We ran HSE06 on r2SCAN geometries (VASP) on Si-site Hf at the (111) ISF in C1 Si1 [No. 216] (charge state 0) (remark: not checked against measurements) and found that its segregation energy (on the site nearest the fault plane, negative if bound) is -0.212 eV and its segregation energy (on the lowest site near the fault, negative if bound) is -0.214 eV.

When Ge on Ta's site at the coherent twin boundary on (112) in Ta [Im-3m] (after sliding sideways from the ideal structure) is calculated with r2SCAN (remark: not checked against measurements), the segregation energy (on the site nearest the fault plane, negative if bound) is -0.137 eV.

We ran r2SCAN (VASP) on Se on P's site at the intrinsic stacking fault on (111) in AlP [F-43m] (charge +1) (remark: not checked against measurements; uncertain by about 0.005 eV from the potential step across the fault) and found that its segregation energy (on the site nearest the fault plane, negative if bound, from the side of the polar fault on which the guest's energy is lower) is 0.040 eV and its segregation energy (on the lowest site near the fault, negative if bound, from the side of the polar fault on which the guest's energy is lower) is -0.003 eV.

We ran BEEF-vdW on rescaled rev-vdW-DF2 geometries on a single P-for-Ta substitution 0.8 Å under the terminating Si plane of TaSi₂(10-12) (phosphorus relaxes away from the ideal site) (remark: the same calculation in rev-vdW-DF2 missed its lab check on pure metals; reference state: metastable, as a structure with a displaced host atom lies lower) and found that its segregation energy (from the like site 4.2 Å deep, negative if this site is favored) is -2.22 eV.